First-principles data

K2Mg2O7Si2 (space group P-31m), (10-10) slab, 8.8 Å thin film / r²SCAN+rVV10 / ionisation energy: 4.4 eV
Ir3Ru (space group P4/mmm), neutral V_Ir center (next to 12 Ir), supercell of 32 atoms / r²SCAN+rVV10 / DOS within ~0.4 eV of E_F: 0.883 states/eV per atom
CoNb5RhV (space group Pmm2) / DFT-PBEsol / formation energy from the elements: -0.2 eV per atom
Mg2MnPd3 (space group P-3m1), (10-10) slab, 3.8 Å thin film / DFT-HSE06 (remark: not the ground state; doubtful) / DOS within ~0.2 eV of E_F: 0.314 states/eV per atom